First-principles data

rhombohedral CsLi2Sb in #166; HSE06; calculated electronic band gap: 1.13 eV
Ba4LiZn in P4/mmm; r²SCAN; calculated electronic band gap: 0.00 eV
rhombohedral BaTlSCl in #160; HSE06; calculated electronic band gap: 3.46 eV
orthorhombic InGaAl2Sb4 in #38; HSE06; calculated electronic band gap: 0.80 eV
Nb2CuAg3 in P-6m2; HSE06; calculated electronic band gap: 0.00 eV
chalcopyrite CuInS2 in I-42d, +3% biaxial strain in the (001) plane, other dimensions held; HSEsol; calculated electronic band gap: 0.94 eV [measured: unstrained CuInS2 (chalcopyrite, I-42d): band gap 1.5 eV]
monoclinic W2Nb2S4Te3Se in #6; r2SCAN+rVV10; calculated electronic band gap: 0.00 eV
cubic MgScAuCu in #216; HSE06; calculated electronic band gap: 0.00 eV
tetragonal NaCaAsO4 in #82; HSE12s; calculated electronic band gap: 5.93 eV
triclinic AgGaCl3Br in #1, +1% [100] uniaxial strain; r²SCAN; calculated electronic band gap: 3.62 eV
Al5P2As3 in I-4m2; DD-r2SCANH; calculated electronic band gap: 2.38 eV
ZrSe3 in P21/m, +2% uniaxial strain along [010], other dimensions held; GFN1-xTB (tight binding) (remark: doubtful: the gap is so narrow that the bands may be crossed or inverted); calculated electronic band gap: 0.13 eV [measured: unstrained ZrSe3 (ZrSe3 type, P21/m): optical gap 1.25 eV]